Calculations on an O atom (neighbours Ga at 1.83 Å (which has 4 O), Ga at 1.96 Å (4 O), Ga at 2.00 Å (5 O); 2.84 Å from the defect) at an O vacancy (charge +1; the missing O was bonded to 1 In and 2 Ga; nearest metals Ga at 1.9 Å, In at 2.6 Å, Ga at 2.8 Å, In at 3.2 Å and Ga at 3.5 Å) in amorphous In-Ga-Zn oxide (In:Ga:Zn = 2:3:1) with LAK on r2SCAN geometries (remark: a learned potential made the glass; it may ionize in a larger cell; this form is never the stable one in HSE06) yield a s contribution to the local spin moment in the PAW sphere of 0.009 electrons and a p spin population ρ_p inside the atom's PAW sphere of 0.041 electrons.